* zircon (ZrSiO4), V_Zr, charge -3, spin 1/2, about Cs symmetry, nucleus: O with 1 Si at 1.63 Å and 2 Zr at 2.13 to 2.32 Å, 2.86 Å from the atom with the most spin, mean of 2 alike: DFT-HSE06 (remark: this charge is never the stable one; the state is in doubt) ¹⁷O isotropic hyperfine coupling constant -3.85 MHz, ¹⁷O axial hyperfine parameter b with A∥ = a + 2b -3.58 MHz, site spin magnetisation (Voronoi-cell integration) 0.018 electrons, s-projected spin magnetization within the atom's PAW sphere 0.001 electrons, PAW-sphere p spin population of the atom 0.017 electrons
* AlEt3 adsorbed on amorphous HfO2 with 6.7 OH per nm², coverage 0.84 per nm², intact: r2SCAN+rVV10 (remark: one small patch, and a learned potential made the glass) shortest bond from adsorbate Al to surface O 1.89 Å, largest Al-C bond length change upon adsorption 0.041 Å
* ring opening of cyclic C6* to a C6* chain on the Ru(10-15) surface, chain-C6: a chain of bare carbon atoms, ring-C6: a ring of bare carbon atoms: harmonic transition-state theory on rev-vdW-DF2 (remark: this method missed its lab check on barriers) log10 of the rate constant of the forward reaction in s⁻¹ at 200 °C 9.5, log10 of the rate constant of the forward reaction in s⁻¹ at 300 °C 10.2, log10 of the rate constant of the forward reaction in s⁻¹ at 400 °C 10.7, lg(k_rev/s⁻¹) at 300 °C -3.8
* initially bare TiN(100), then modified (N replaced by O: 8.4 per nm²), recoil ejection of Ti from the surface, kick along the outward normal to the Ti atom, which has 2 Ti-N and 3 Ti-O bonds to the surface and lies 0.36 Å below the highest atom, 0.71 nm² cell at 0 K: r2SCAN molecular dynamics (remark: not checked against measurements; the free atom's calculated spin isn't the real one's) outward E_kin of Ti after escape (estimate for 6.922 eV recoil) 0.36 eV, outward E_kin of Ti after escape (estimate for 10.01 eV recoil) 3.26 eV
* rhombohedral Zr3O in R32, r2SCAN structure: DFT-HSE06 specific Sharvin conductance, (0001) plane 0.205 ×10¹⁵ S/m², specific Sharvin conductance, (10-10) plane 0.127 ×10¹⁵ S/m², specific Sharvin conductance, (11-20) plane 0.127 ×10¹⁵ S/m², specific Sharvin conductance, (10-11) plane 0.131 ×10¹⁵ S/m²
* bare β-Si3N4(0001), surface N atom (bonded to 3 Si, and to Al of the adsorbate; level with the adsorbate-free surface's top heavy atom) beside intact adsorbed AlMe3, coverage 0.67 per nm²: r2SCAN+rVV10 (remark: the surface is metastable, as it has a lower form; at best metastable, as a reacted form is lower) smallest bonded N–Si distance 1.72 Å, longest N-Si bond distance 1.93 Å, substrate–adsorbate bond distance d(N–Al) 1.87 Å
* the gas-phase addition RuO4 + SiH4 → RuO2(SiH3O)(OH): ωB97X-D3(BJ) activation entropy at 298 K and 1 bar relative to the separated reactants on the singlet surface -123.8 J/(mol K), ΔE_ZPE (singlet TS minus separated reactants) 1.4 kJ/mol
* am-Ga2O3, Ga atom (bonded to 5 O at 1.80 to 2.22 Å), defect-free, quenched sample 4: HSE06 on r2SCAN geometries (remark: such values missed their lab check; a learned potential made the glass) ⁷¹Ga QCC (C_Q) -30.4 MHz
* otherwise clean Si(001)-2×1, reaction I* + H* → HI(g) (recombinative desorption) at the two atoms of one dimer (Si-I and Ge-H), 2.36 nm² cell: RPBE//r2SCAN+rVV10 (remark: not checked against measurements) E_rxn to fully separated products 1.86 eV
* reaction Ir(EtCp)(CO)2* → Ir(EtCp)(CO)* + CO* on Ir(111): optB88-vdW//rev-vdW-DF2 (remark: the same calculation in rev-vdW-DF2 missed its lab check) activation barrier relative to the adsorbed reactant 0.15 eV, ETS − E(gas-phase reactant) -3.43 eV
* non-crystalline Ga-Zn oxide of metal composition Ga:Zn = 1:1, Ga atom (neighbours O at 1.85, 1.90 and 1.92 Å; H at 1.57 Å; nearest metal Ga at 2.94 Å; 1.57 Å from the defect) at an O vacancy holding one H (charge 0; as H on metal; the missing O was bonded to 1 Ga and 3 Zn; nearest metals Ga at 1.9 Å, Zn at 2.4 Å, Zn at 2.6 Å, Ga at 2.8 Å and Zn at 2.9 Å): LAK on r2SCAN geometries (remark: a learned potential made the glass; this form is never the stable one in HSE06) s-projected atomic spin population (PAW sphere) 0.003 electrons, atomic p spin population (PAW sphere) 0.006 electrons, atomic d spin population ρd within the PAW radius 0.000 electrons
* NH2/NH3-terminated AlN(0001), with NH2 on 3/4 and NH3 on 1/4 of the topmost Al atoms, dicarbonyl(cyclopentadienyl)(ethyl)ruthenium adsorbed, 1.00 nm² cell: transition-state theory on rev-vdW-DF2//r2SCAN+rVV10 (remark: not checked against measurements; the polar slab has an unscreened field) log10 of the molecular desorption rate constant in s⁻¹ at 150 °C 12.7
* Cl at the Rh Σ11 (113) symmetric tilt GB with [1-10] tilt axis (fcc), one solute atom per 0.84 nm²: DFT-r2SCAN (remark: not checked against measurements) ΔE_seg,FS from substitutional bulk Rh, minimum-energy site on either fracture surface, negative if bound -5.31 eV
* gas-phase DI process e⁻ + Cu(OAc)2 → 2e⁻ + Cu(OAc)⁺ + OAc: ωB97M-V//ωB97X-D3(BJ) (remark: not checked against measurements) thermodynamic threshold energy at 0 K 12.12 eV
* polar orthorhombic (Pca21) ZrO2 with Mg on 3.12% of the cation sites and compensating vacancies on 1.56% of the O sites, clamped to the polar phase's (111) plane at +2% biaxial strain, in its own lowest orientation, one quasi-random Zr31MgO63 cell: DFT-PBEsol (remark: not checked against measurements) energy difference from the polar Pca2_1 film, E − E_film(Pca2_1) 0.0 meV per formula unit
* HCl* + O* → OH* + Cl* on the silicon-terminated (10-12) surface of NbSi2: rev-vdW-DF2 (remark: not checked against measurements; the surface itself rearranges) ΔEr (each adsorbed species calculated separately) -1.01 eV
* surface-bound CH2C(CH2)NH on silicon-terminated CoSi2(111): RPBE//rev-vdW-DF2 (remark: the same calculation in rev-vdW-DF2 missed its lab check) formation energy (gas-phase references: CH4, NH3, H2) 3.91 eV
* amorphous InGaZnO4 generated with a cooling rate of 3 K/ps, Ga atom (bonded to 5 O; 3.67 Å from the defect) at an O vacancy (charge 0; the missing O was bonded to 1 In, 1 Ga and 1 Zn; nearest metals Ga at 1.5 Å, Zn at 1.8 Å, In at 1.8 Å, In at 3.4 Å and Zn at 3.4 Å): DFT-r2SCAN (remark: such values missed their lab check; a learned potential made the glass) ⁷¹Ga QCC (C_Q) -12.4 MHz, EFG asymmetry parameter η 0.43
* non-crystalline In-Zn oxide of metal composition In:Zn = 1:5, Zn atom (neighbours O at 1.92, 2.05 and 2.05 Å; H at 1.66 Å; nearest metal Zn at 2.72 Å; 1.66 Å from the defect) at an O vacancy holding one H (charge -1; as H on metal; the missing O was bonded to 1 In and 3 Zn; nearest metals Zn at 1.8 Å, Zn at 2.2 Å, In at 2.3 Å, Zn at 2.5 Å and Zn at 3.1 Å): HSE06 on r2SCAN geometries (remark: such values missed their lab check; a learned potential made the glass; it may ionize in a larger cell; metals trap two of the electrons, and in HSE06 such forms are almost never as stable as charge +1) ⁶⁷Zn quadrupole coupling C_Q (eQV_zz/h) -12.6 MHz, EFG asymmetry parameter η 0.75
* molybdenum interstitial embedded in the layer of an unsupported 2H-MoSe2 monolayer: rev-vdW-DF2 (remark: such values missed their lab check) transition level ε(+2/+1) measured from the VBM -0.15 eV, transition level ε(+2/+1) measured down from the CBM 1.64 eV, (+2/+1) transition level referenced to vacuum -5.68 eV
* gas-phase reaction GeMe3(nPr) → GeMe3 + nPr: a collision-limit estimate on PBE0-D3(BJ) (remark: not checked against measurements) common logarithm of an upper bound on the high-pressure-limit rate constant in s⁻¹ at 200 °C -14.5, common logarithm of an upper bound on the high-pressure-limit rate constant in s⁻¹ at 300 °C -8.4, common logarithm of an upper bound on the high-pressure-limit rate constant in s⁻¹ at 400 °C -4.2
* hydrogenated amorphous silicon carbonitride (SiCN:H) with 39% H (modelled as Si36N22C28H54), reaction Si-C + H2 → Si-H + H-C of one molecule with one Si-C bond, at one 1.89 Å bond picked for a low product, with the attacked Si bonded to 1 H, 1 N and 2 C, and the leaving C to 1 H and 3 Si at angles of 90°, 110° and 146° to the bond, with the molecule beside it, before it reacts: r2SCAN+rVV10 (remark: the glass is a bond-switching model) Bader atomic charge Q of the attacked silicon centre 2.83 e, Bader effective charge of the departing C atom -2.10 e, partial charge (Bader) on the attacking H of the molecule 0.00 e, Bader charge q(H) of the transferred atom -0.01 e
* P substituting for Ni at the Σ11 (113)[1-10] symmetric tilt grain boundary in fluorite NiSi2, substituting for Ni 1.9 Å from the boundary plane, one solute atom per 0.72 nm²: DFT-r2SCAN (remark: not checked against measurements) energy change on moving the solute from a substitutional site in bulk NiSi2 to the segregation site -1.52 eV
* rearranged OH-terminated amorphous Al2O3 after adsorption of 0.9 HF/nm², 1.11 nm² cell: r2SCAN+rVV10 (remark: a rebuilt layer, which a real surface needn't reach; from a provisional projection; one patch of a glass that a learned potential made) average H–O ICOHP of added H bonded to 1 O -9.00 eV, mean ICOBI per H–O bond, added H with 1 O neighbors 0.69
* reaction SiH2I2* → SiH2I* + I* on Si-terminated ZrSi2(021) (axes c < a < b): harmonic transition-state theory on rev-vdW-DF2 (remark: this method missed its lab check on barriers) log10 of the rate constant of the forward reaction in s⁻¹ at 200 °C 12.1, log10 of the rate constant of the forward reaction in s⁻¹ at 300 °C 12.1, log10 of the rate constant of the forward reaction in s⁻¹ at 400 °C 12.0, lg(k_rev/s⁻¹) at 300 °C, site-normalised, unit coverages -3.1, log10 of the reactive sticking coefficient at 300 °C 0.0
* gaseous CF3COMe, name: 1,1,1-trifluoroacetone: CCSD(T)//ωB97X-D3(BJ) first vertical ionization energy 11.00 eV, adiabatic IE 10.60 eV, adiabatic EA 0.09 eV
* trigonal Hg3NbF6 in P-31m, r2SCAN structure: LAK + Boltzmann transport with a constant relaxation time (remark: the same calculation in r2SCAN missed its lab check on Hall coefficients for a constant mean free path; without dispersion, so weakly bound layers or chains may lie too far apart; the mean Hall coefficient's sign depends on the scattering that is assumed; may not be converged; so anisotropic that a polycrystal's value can lie far from the mean; numerically unsure, as it hardly conducts in one direction) initial slope dρ_H/dB of the ordinary Hall resistivity for B ∥ a at 295 K (negative if electron-like) -4.08 ×10⁻¹⁰ m³/C, ordinary weak-field Hall coefficient at 295 K with the field along the c axis (negative for electron-like carriers) -2.13 ×10⁻¹⁰ m³/C, ordinary Hall effect (OHE) coefficient averaged over orientations at 295 K (weak field, negative for electrons) -3.43 ×10⁻¹⁰ m³/C
* methylated amorphous SiO2 (a model of SiOCH), with 2.8 Si-CH3 and 1.4 OH per nm², reaction SiMe3(NHSiMe3) → hmds* + H* (by N-H scission, opening one of the surface's Si-O bonds; SiMe3(NHSiMe3) = hexamethyldisilazane), 1.45 nm² cell, gas at 10 Pa: transition-state theory on ωB97M-V//r2SCAN+rVV10 (remark: r2SCAN+rVV10 missed its lab check on sticking probabilities; a higher saddle may lie on the way; one patch of a glass that a learned potential made; the product can fall back, so it assumes a further step that takes 1 s; the saddle may be that of another motion; the slab may have a lower form; with estimated vibrations) log10 of the net rate per site in s⁻¹ at 150 °C, for this reaction in the absence of competing ones -27.9, log10 of the net rate per site in s⁻¹ at 250 °C, for this reaction in the absence of competing ones -25.7, log10 of the net rate per site in s⁻¹ at 350 °C, for this reaction in the absence of competing ones -24.2, log10 of the net rate per site in s⁻¹ at 450 °C, for this reaction in the absence of competing ones -23.1
* gaseous SiH3(iPr-amd), name: (N,N'-diisopropylacetamidinato)silane: r2SCAN-D4//ωB97X-D3(BJ) (remark: not checked against measurements; the ion is at best metastable; a dipole-bound anion wouldn't show in this basis) adiabatic EA -0.53 eV
* aluminum- and silicon-doped Pca2_1 HfO2 with the two dopants on 6.25% and 3.12% of the cation sites respectively and 1.56% of the O sites vacant for charge compensation, stress-free, one quasi-random Hf29Al2SiO63 cell: DFT-HSE06 (remark: not checked against measurements; the polar phase is strongly distorted) unit-cell dimension a 5.256 Å, b-axis lattice constant 4.985 Å, c-axis lattice constant 5.038 Å
* orthorhombic TiB in Pnma, (001) top surface, current along [010], single crystal with fully diffuse surfaces: r2SCAN + a Boltzmann size-effect model (remark: not checked against measurements; its bulk resistivity comes from a calculation that missed its lab check) 295 K resistivity of a square nanowire, 5 nm × 5 nm cross-section 17.5 μΩ cm, 295 K resistivity of a square nanowire, 10 nm × 10 nm cross-section 13.4 μΩ cm, 295 K resistivity of a square nanowire, 20 nm × 20 nm cross-section 11.3 μΩ cm
* SiI2N(CH3)2* → N(CH3)2* + SiI2* on the Si-terminated TiSi(210) surface (b < c < a): RPBE//rev-vdW-DF2 (remark: not checked against measurements; a bond is so stretched that an adsorbate may be little more than its pieces) ΔEr (each adsorbed species calculated separately) 0.42 eV